DFT results

[PET-OMat-S (machine-learned potential)] C6 Mo2 Nb1 Si3 in P3m1, trigonal: ΔE_f = 0.18 eV/atom
[DFT-r2SCAN] In4Al2P5As in P3m1, +1.6% biaxial strain in the (0001) plane, other dimensions held: m_e* = 0.10 m0
[DD-PBE0] C3H7PO2 in P-1, triclinic, at 4 GPa: calculated direct band gap = 6.719 eV
[PBEsol+DMFT] CuSnOS in P4/nmm, on the lattice of CuGeOS: largest lasting magnetic moment of any d shell in the paramagnetic regime = 0.026 μB, max. d-shell μ_inst = 0.466 μB, mass enhancement m*/m = 1.013
[DFT-r2SCAN] Ag2 Cu4 Pd3 Sn3 in P3m1, trigonal, on the lattice of Ag2Cu4Ni3Sn3: electronic DOS in a window of about ±0.4 eV centered on the Fermi energy = 0.273 states/eV per atom
[rVV10] C10H8N2S in P-1, at 4.5 GPa: orientationally averaged effective hole mass (harmonic average) = 2.683 m0
[MS1] B2 MnPd in Pm-3m, cubic, -1% biaxial strain in the (111) plane (remark: not the ground state): net magnetic moment μ = 2.29 μ_B/atom
[optB88-vdW] Ti5Al2C3 MAX phase: electronic DOS in a window of about ±0.2 eV centered on the Fermi energy = 0.342 states/eV per atom
[DFT (LDA)] C9H3Cl2NO2S in C2/c, monoclinic, at 3 GPa: m_e* = 4.47 m0
[AM05] Cr1 Rb1 Se2 in R-3m, rhombohedral, spins up-up-down-down: max. atomic spin moment m_s = 2.827 μB, energy relative to the ferromagnetically initialized state = 65.73 meV per Cr atom
[SCAN+rVV10] Mo1 Se1 Te3 W1 in P3m1, trigonal: volume per atom = 24.0 Å3/atom
[MACE-MPA-0 (machine-learned potential)] Ag2 Nb1 V3 W2 in Pmm2, orthorhombic, at 3 GPa: volume per atom = 15.7 Å3/atom
[PET-MAD-S 1.6 (machine-learned potential)] Ca1 La1 Se2 in P4/mmm, tetragonal (remark: without LO-TO splitting): highest Γ-point phonon frequency = 188 cm⁻¹
[DFT-HSE06] Be2 F8 Na2 Sr1 in R-3m, rhombohedral: cell parameter a = 5.298 Å, c = 18.82 Å, ρ_calc = 3.307 g/cm3, average nearest-neighbor distance ⟨d_NN⟩ = 1.742 Å
[DFT-HSE06] As1 Ba2 Ge2 P3 in C2, monoclinic, -1.6% uniaxial strain along [001]: volume per atom = 26.4 Å3/atom
[MS2] H2 K1 O3 P1 Se1 in Cm, monoclinic (remark: doubtful: it includes the strain energy of another functional's geometry): ΔE_f = -1.43 eV/atom
[DFT-r2SCAN] ZrIr3Ge4 in Pm: ρ_calc = 11.84 g/cm3, average nearest-neighbor distance ⟨d_NN⟩ = 2.507 Å, cell parameter a = 5.705 Å, b lattice parameter = 3.820 Å, c = 6.170 Å, lattice parameter β (conventional cell) = 90.33 °
[PET-OMat-S (machine-learned potential)] Ca1 P1 Pd2 Si1 in I4mm, tetragonal, +1% uniaxial strain along [100]: volume per atom = 17.4 Å3/atom
[MACE-MPA-0 (machine-learned potential)] Mo5 Nb2 in C2/m, monoclinic: ΔE_f = -0.09 eV/atom
[PBE0] La2 Nb1 O8 Ta1 in C2, monoclinic, -0.8% biaxial strain in the (100) plane: calculated band gap = 6.15 eV
[DFT-HSE06] Hf1 O4 Sr2 in I4/mmm, tetragonal, at 15 GPa: cell parameter a = 3.959 Å, c = 12.34 Å, ρ_calc = 7.175 g/cm3, average nearest-neighbor distance ⟨d_NN⟩ = 2.093 Å
[DFT-r2SCAN] Ag2O3 in Fdd2, +2% biaxial strain in the (100) plane: calculated direct band gap = 0.769 eV
[DFT-r2SCAN] VNi2Si3 in R3m: cell parameter a = 3.765 Å, c = 19.33 Å, ρ_calc = 5.304 g/cm3, average nearest-neighbor distance ⟨d_NN⟩ = 2.321 Å
[DFT-PBEsol] Ta4Ru5Al in P4/mmm: ΔE_f = -0.42 eV/atom
[DFT-HSE06] Ag4 Ca2 Cd3 Mg1 in P-4m2, tetragonal: electronic DOS in a window of about ±0.2 eV centered on the Fermi energy = 0.355 states/eV per atom
[DFT-HSE06] F4 Rb1 Sb1 in C2, monoclinic, on the lattice of CsSbF4: m_e* = 1.42 m0
[DFT-PBEsol] Al4 Co2 Ni1 Ru1 in Pmm2, orthorhombic: ρ_calc = 6.726 g/cm3, average nearest-neighbor distance ⟨d_NN⟩ = 2.455 Å, cell parameter a = 2.949 Å, b lattice parameter = 4.018 Å, c = 8.033 Å, average of the 14 shortest interatomic distances from the Ru site = 2.680 Å
[HSE06+D3(BJ)] S7 Te1 V1 W3 in P3m1, trigonal: ΔE_f = -0.90 eV/atom
[HSE06+D3] BiSb3S2Se2Te2 in Pm, -2.4% uniaxial strain along [100]: volume per atom = 28.7 Å3/atom
[DFT-r2SCAN] Mo5 Nb6 Ti1 in Immm, orthorhombic: volume per atom = 16.8 Å3/atom
[AM05] Al4 Mg1 Y1 in F-43m, cubic: electronic DOS in a window of about ±0.2 eV centered on the Fermi energy = 0.704 states/eV per atom
[MACE-MPA-0 (machine-learned potential)] AgSO4 in I-4 (remark: doubtful: it relaxed to a cell whose proportions differ from the given one's by over 8%): ΔE_f = -1.08 eV/atom